## the reaction Ru(Cp)* → Ru(cyclo[CCHCHCHCH])* + H* on Al-terminated RuAl(100)
rev-vdW-DF2 results
remark: this method missed its lab check
activation barrier from the adsorbed reactant: 2.27 eV

## the reaction cyclo[C(CH2CH)CH(O)CHCHCHCH]* → cyclo[C(CHCH)CH(O)CHCHCHCH]* + H* on Ru(10-11)
rev-vdW-DF2 results
remark: this method missed its lab check
activation barrier from the adsorbed reactant: 0.31 eV

## decomposition of adsorbed CHCHC to adsorbed CHC and adsorbed CH on the Mo(321) surface
r²SCAN+rVV10//rev-vdW-DF2 results
remark: the same calculation in rev-vdW-DF2 missed its lab check
activation barrier from the adsorbed reactant: 0.95 eV

## decomposition of adsorbed CCHCHCCHC to adsorbed CCHCHC and adsorbed CHC on the Rh(111) surface
rev-vdW-DF2 results
remark: this method missed its lab check
activation barrier from the adsorbed reactant: 1.46 eV